Simulation summary

Q: What does PBEsol+D3 give for a (010) surface slab of Ag₂AlF₅ (about 14 Å thick, orientation given in the ordered crystal's axes, with hydrogen in place of the outermost fluorine)?
A: The E_vac − E_VBM is 5.7 eV.

Q: What does PBEsol give for a sheet of ScSbSe2Te (remark: doubtful)?
A: The E_vac − E_VBM is 4.8 eV.

Q: What does HSE06 give for the (0 0 1) surface plane of alpha-cristobalite beryllium fluoride (5.0 Å thin film)?
A: The E_vac − E_VBM is 11.0 eV.

Q: What does OFR2 give for a Te substitutional on Se (site 2 of 3) in a sheet of ordered MoS₀.₅Se₁.₅ (site fraction 1/18) (remark: doubtful)?
A: The E_vac − E_VBM is 5.7 eV.